Simulation summary

Within PET-OMAD-S (machine-learned potential), NaAuPb intermetallic in Fmmm is found to have a min. optical phonon freq. at Γ (imag. as negative) of 35.00 cm^-1.

Within PET-OMAD-S (machine-learned potential), AgCuAl₂ intermetallic in Cm is found to have a min. optical phonon freq. at Γ (imag. as negative) of 126.2 cm^-1.